Calculated properties

AgInGeTe4 (space group I-4) was studied in HSE06 + spin-orbit coupling, where its intrinsic conductivity per unit relaxation time (σ/τ) at T = 600 K equals 8.9e-05 ×10¹⁸ per Ω m s and its intrinsic conductivity per unit relaxation time (σ/τ) at T = 900 K equals 0.0067 ×10¹⁸ per Ω m s. Within HSE06 + spin-orbit coupling, electrons in γ-GeSe (space group P63mc) is found to have a highest power factor normalised by the relaxation time at 300 K of 17 ×10¹⁰ W/(m K² s), a highest power factor normalised by the relaxation time at 600 K of 52 ×10¹⁰ W/(m K² s) and a highest power factor normalised by the relaxation time at 900 K of 93 ×10¹⁰ W/(m K² s).